r2SCAN gives TlPt2Se3 [P-3m1] (at 300 K) a frequency below which heat is carried in 100 nm grains (50%) of 33 cm-1 and a frequency below which heat is carried in 100 nm grains (90%) of 173 cm-1.
r2SCAN gives triclinic V2ZnTe2O10 [P-1] (at 600 K) a frequency below which heat is carried in 100 nm grains (50%) of 72 cm-1 and a frequency below which heat is carried in 100 nm grains (90%) of 594 cm-1.